First-principles data

| Compound | Symmetry | System | Theory | Remark | Result | measured |
|---|---|---|---|---|---|---|
| D019 Ni3In | - | Mg_Ni, 1 out of 18 | DFT (PBEsol) | - | substitution energy -0.17 eV | - |
| Ni9Sn2Sb | P4/mmm | Au_Ni (site 4 of 4), 1 out of 36 | DFT (r2SCAN) | - | density of states within about 0.4 eV of the Fermi level 0.599 states/eV per atom | - |
| CsLiMnTe2 | I-4m2 | Va_Mn⁰, 45-atom cell, μi = μi(pure element) | r2SCAN+rVV10 | not the ground state; doubtful: it includes the strain energy of another functional's geometry | formation energy 2.40 eV | - |
| 4Hb-TaS2 | - | Na_Ta (site 2 of 2), 1 out of 12 | BEEF-vdW | - | substitution energy 3.23 eV | - |
| Ni2AuSe3 | P-3m1 | In_Au, 1 out of 6 | v2-sregTM | - | density of states within about 0.4 eV of the Fermi level 0.279 states/eV per atom | - |
| SrCaNiZn | R3m | Va_Zn⁰, 28-site supercell | DFT (r2SCAN) | - | mean outward shift of the defect site's first shell of neighbours 0.132 Å; largest shift of a host atom 0.145 Å | - |
| V4NiGa | Cmmm | (010) facet, d_slab = 12.4 Å | PBEsol+DMFT | - | largest lasting moment of a d shell in the paramagnet 0.671 μB; largest instantaneous moment of a d shell 2.099 μB; mass enhancement of the quasiparticles 1.522 | - |
| In2GaPAs2 | P3m1 | Va_Ga⁰ (next to 3 As and 1 P), 48-atom cell, μi = μi(pure element) | MACE-MPA-0+D3(BJ) (machine-learned potential) | - | formation energy 2.70 eV | - |
| W2Co3Ni3 | R32 | (10-10) surface, 5.8 Å film | DFT (PBEsol) | - | magnetic moment 0.11 μB per atom | - |
| BiSeI | P21/m | sheet, 3 layers | rVV10 | - | cleavage energy 0.31 J/m² | - |
| CoRhPtAl4 | C2/m | - | DFT (PBEsol) | - | calculated band gap 0.00 eV | - |
| KBr3 | R-3m | Se substituting for Br (2-fold site), 1 in 24 | DFT (r2SCAN) | - | calculated widest gap near the Fermi level 1.083 eV; calculated gap between filled and empty levels 0.000 eV | - |
| YAlO3 | R-3c | Al_Y⁰, 40-site supercell | hybrid DFT (HSE06) | - | calculated widest gap near the Fermi level 6.606 eV; calculated gap between filled and empty levels 6.606 eV | - |
| CdHgGeSiP4 | I-4 | - | DFT (r2SCAN) | - | elastic Debye temperature 340.8 K | - |
| LiZrRhSn | F-43m | (110) surface, 6.8 Å film | optB88-vdW | - | work function 3.38 eV | - |
| wurtzite CdO | P63mc | (11-20) surface, 14.5 Å film | HISS | - | calculated smallest direct gap 2.180 eV | bulk CdO (rocksalt, Fm-3m): smallest direct gap = 2.3 eV (optical band gap) |
| Sc2Al3Ge2 | C2/m | (100) facet, d_slab = 4.8 Å | hybrid DFT (HSE06) | - | calculated band gap 0.00 eV | - |
| CaS2C2O6F6 | R-3 | isolated sheet, 2L | r2SCAN+D3(BJ) | doubtful | hole mass (harmonic mean over directions) 4.234 m_e | - |
| Pb3Sn2HgTe6 | Pm | H_i⁰, 24-atom cell, μi = μi(pure element) | PET-MAD-S 1.6 (machine-learned potential) | - | formation energy 1.20 eV | - |
| Sc6IrSb2 | P-62m | - | DFT (PBEsol) | without LO-TO splitting | highest zone-center phonon 276 cm⁻¹ | - |
| SrPtAl2Si | I4mm | (100) facet, d_slab = 10.5 Å | PET-OMAD-S (machine-learned potential) | - | surface energy 1.14 J/m² | - |
| Ag3SbSe3 | R-3 | He_i⁰, 28-atom cell, μi = μi(pure element) | mBEEF | doubtful: it includes the strain energy of another functional's geometry | formation energy 0.29 eV | - |
| Ru3Pt2 | I4/mmm | Ga_Pt, 1 out of 10 | r2SCAN+rVV10 | - | density of states within about 0.4 eV of the Fermi level 1.008 states/eV per atom | - |
| Ga7PAs4Sb2 | C2 | As_Sb⁰ (site 2 of 2), 28-atom cell, μi = μi(pure element) | PET-OMat-S (machine-learned potential) | - | formation energy -0.50 eV | - |
| Ta3C2 | R-3c | (0001) facet, d_slab = 9.9 Å | DFT (r2SCAN) | - | mean distance to the nearest neighbour 2.109 Å; distance between the film's outermost nuclei 9.289 Å; shortest distance between two atoms 2.040 Å | - |
| Si2Ge | P4_32_12 | - | PET-OMAD-S (machine-learned potential) | - | shear modulus (Hill average) 44.95 GPa; Young's modulus (Hill average) 110.2 GPa; elastic constant C11 163.3 GPa; elastic constant C12 32.35 GPa; elastic constant C13 37.18 GPa; elastic constant C33 85.86 GPa | - |
| RbNaZnS2 | C2/c | (001) surface, 10.6 Å film | r2SCAN+SOC | - | ionization energy 4.61 eV | - |
| KScS2 | R-3m | P_S, 1 out of 14 | DFT (r2SCAN) | - | net spin moment of the cell 1 μB; largest spin moment on one atom 0.492 μB | - |
| HfO2 | P4_2/nmc | Fe_Hf, with 25% iron | MVS | - | net spin moment of the cell 3.999 μB; largest spin moment on one atom 3.476 μB | - |
| MgSiO3 post-perovskite | Cmcm | C substituting for Si, 1 in 6 | hybrid DFT (HSE06) | doubtful: it includes the strain energy of another functional's geometry | substitution energy 7.20 eV | - |
| HfTl2Ga | Fmmm | - | hybrid DFT (HSE06) | - | density of states within about 0.4 eV of the Fermi level 0.304 states/eV per atom | - |
| Zr2TiGeO8 | P2 | Al_Ge, 1 out of 4 | DFT (PBEsol) | - | substitution energy -1.27 eV | - |